With MACE-MPA-0 (machine-learned potential), we obtain for orthorhombic Ta4SeS [Imma, #74] (remark: doubtful: it includes the strain energy of another functional's geometry) an E_mix (ref. Ta2Se and Ta2S, both P4/nmm) of 5.171 meV atom⁻¹.